{"formula": "K2HgAs", "sg": "P63/mmc", "case": "+2% biaxial strain in the (10-10) plane", "xc": "DFT (PBEsol)", "volume [Å³ per atom]": 31.2}
{"formula": "HfW3C2", "sg": "P63/mmc, no. 194", "xc": "PET-OMAD-S (machine-learned potential)", "volume [Å³ per atom]": 13.2}
{"formula": "Lu6AuCd", "sg": "Pm-3", "case": "at 6 GPa", "xc": "MACE-MPA-0 (machine-learned potential)", "volume [Å³ per atom]": 23.6}
{"formula": "In3Ga3NAs5", "sg": "Pm, no. 6", "case": "+0.8% [001] uniaxial strain", "xc": "DFT-LDA", "energy relative to the unstrained structure [meV/atom]": 0.558, "longitudinal stress in uniaxial tension (+) or compression (−) [GPa]": 0.990}
{"formula": "TiAgAl2", "sg": "P4/mmm, no. 123", "xc": "DFT (PBEsol)", "calculated energy band gap [eV]": 0.00}
{"formula": "Mg2Mn2N", "sg": "P4/mmm", "xc": "PET-OMat-S (machine-learned potential)", "bulk modulus B0 [GPa]": 64}
{"formula": "TiSi2O6", "sg": "C222, no. 21", "case": "+2% (001) biaxial strain, out-of-plane dimension fixed", "xc": "CHGNet 0.3.0 (machine-learned potential)", "energy relative to the unstrained structure [meV/atom]": 8.181, "mean in-plane stress (negative in compression) [GPa]": 3.994}
{"formula": "MoP", "sg": "P63/mmc", "xc": "r2SCAN meta-GGA", "D(E) averaged from about 0.2 eV below to about 0.2 eV above EF [states/eV per atom]": 0.415, "avg. Fermi velocity vF [10⁵ m/s]": 6.132}
{"formula": "SrCdBiF", "sg": "P4/nmm, no. 129", "xc": "DFT (PBEsol)", "hole effective mass (harmonic mean over directions) [m0]": 0.349}
{"formula": "ordered InP0.75As0.25", "sg": "R3m, no. 160", "xc": "PBE+D3(BJ)", "volume [Å³ per atom]": 26.5}
{"formula": "ordered PtS0.5Se1.5", "sg": "P2/m, no. 10", "case": "-1.5% [010] uniaxial strain", "xc": "GFN1-xTB (tight binding)", "remark": "doubtful: the average over energy may be far from the value at the Fermi level itself, and can even change the other way", "D(E) averaged from about 0.4 eV below to about 0.4 eV above EF [states/eV per atom]": 0.360}
{"formula": "MoC", "sg": "F-43m, no. 216", "experiment": "MoC (phase not stated): density = 9.15 g/cm³ (298 K)", "xc": "DFT (PBEsol)", "density [g/cc]": 7.168, "average distance from each atom to its closest neighbor [Å]": 2.010, "lattice parameter along the a axis [Å]": 4.642, "mean Mo-site bond distance (CN = 4) [Å]": 2.010}